At the PBEsol at r2SCAN's lattice level, Sn on Si's site next to interstitial N in diamond cubic Si [Fd-3m] (charge -1, Cs symmetry, local vibrational mode: the 2nd highest of 3) shows a harmonic mode frequency ω (64-site supercell, Brillouin zone sampled at one point) of 732 cm⁻¹.